{"compound": "distorted cubic TaN(100) without adsorbates", "system": "surface Ta atom (bonded to 5 N, and to F of the adsorbate; 0.5 Å below the adsorbate-free surface's top heavy atom; one of 3 alike) beside reacted hexafluorobutadiene (split into C4F2 (on N and Ta) and 4 × F (on Ta)), coverage 0.65 per nm²", "method": "RPBE ΔSCF on r2SCAN+rVV10 geometries", "remark": "its lab check passed, but had no case like this; the thin slab distorts; the surface is metastable, as it has a lower form; the slab is probably too thin, so it may be 0.4 eV off; its calibration, in a metal, may not carry over; other products may be lower", "binding energy of the Ta 4f7/2 photoemission line (zero at the Fermi level, calibrated using one measured line) [eV]": 24.07}
{"compound": "second intermediate in the aqueous cleavage of the Si-O bond of Si(OSi(OH)3)2F-OSi(OH)3 (a cluster model of SiO2) by HF", "system": "3 further explicit waters, etchant at 1 mol/L, associative path; at this point: adduct", "method": "ωB97M-V/SMD//B3LYP-D4", "Si–O(leaving group) Wiberg bond index": 0.31, "net atomic charge of the silicon centre from intrinsic atomic orbitals [e]": 2.01, "intrinsic atomic orbital (IAO) charge of the departing oxygen [e]": -0.86}